formula; system; functional; remark; shortest La-N distance from the solute [Å]; shortest La-Mo distance from the solute [Å]; shortest La-Ti distance from the solute [Å]; Bader charge of the La solute [e]; Hirshfeld magnetic moment of the La solute [μB]; Voronoi volume of the La solute [Å³]
interfacial La at coincident Mo(001)/TiN(001); preferred site, area per solute 0.79 nm², surface cell ratio 8:9, relative rotation 45°, residual TiN strain -0.7% / -0.7%; r²SCAN; an idealized interface, with no sites tried inside the TiN; 2.53; 2.87; 3.26; 0.98; 0.00; 19.5